According to DFT-r2SCAN, cobalt-iron-chromium-boron glass (43 at.% Co, 27 at.% Fe, 8 at.% Cr and 22 at.% B) (remark: a learned potential made the glass) has a mass density ρ<sub>m</sub> of 7.721 g/cc, an average number of nearest neighbors per atom of 12.2, an average bond length of 2.432 Å and a formation energy per atom of 0.0398 eV atom⁻¹. According to r2SCAN with HSE06's shift, amorphous Hf<sub>29.6</sub>Lu<sub>4.4</sub>O<sub>65.9</sub> (remark: a learned potential made the glass) has a computed Tauc gap of 5.44 eV and a n (λ = 633 nm) of 2.083. According to r2SCAN+rVV10, amorphous Ti50La41Hf9 oxide (remark: a learned potential made the glass) has a mass density ρ<sub>m</sub> of 5.483 g/cc, a tensile modulus of 96.7 GPa, an average coordination number of the cations of 6.32, an average bond length of 2.223 Å and a formation energy per atom of -3.59 eV atom⁻¹. According to DFT-r2SCAN, Ca<sub>7</sub>Mg<sub>3</sub> glass (remark: a learned potential made the glass) has a mass density ρ<sub>m</sub> of 1.593 g/cc, an average number of nearest neighbors per atom of 12.3, an average bond length of 3.726 Å and a formation energy per atom of 0.0233 eV atom⁻¹. At the DFT-r2SCAN level, amorphous Ge27Te51Se22 (remark: a learned potential made the glass) shows a static relative permittivity ε<sub>r</sub> of 18.2. According to r2SCAN+rVV10, amorphous Ti<sub>28.5</sub>Al<sub>5.8</sub>O<sub>65.7</sub> (remark: a learned potential made the glass) has a mass density ρ<sub>m</sub> of 3.829 g/cc, a tensile modulus of 135 GPa, an average coordination number of the cations of 5.52, an average bond length of 1.925 Å and a formation energy per atom of -3.28 eV atom⁻¹. At the r2SCAN with HSE06's shift level, amorphous germanium-tellurium-selenium (5 at.% Ge, 32 at.% Te and 63 at.% Se) (remark: a learned potential made the glass) shows a n (λ = 1550 nm) of 3.436. At the DFT-r2SCAN level, amorphous Si<sub>24.3</sub>B<sub>8.7</sub>Zr<sub>1.7</sub>O<sub>65.2</sub> (remark: a learned potential made the glass) shows a static relative permittivity ε<sub>r</sub> of 3.97.